At the HSE06 on r2SCAN geometries level, an O atom (bonded to 1 Ga and 3 Zn; 3.64 Å from the defect) at interstitial H (charge -1; as a hydroxyl; nearest metals Ga at 2.3 Å, Zn at 2.3 Å, Zn at 2.6 Å, Zn at 2.7 Å and Zn at 2.8 Å) in amorphous phase of In-Ga-Zn-O with 1:3:6 cation stoichiometry (remark: such values missed their lab check; a learned potential made the glass; metals trap two of the electrons, and in HSE06 such forms are almost never as stable as charge +1) shows a quadrupole coupling C_Q of ¹⁷O of 1.80 MHz.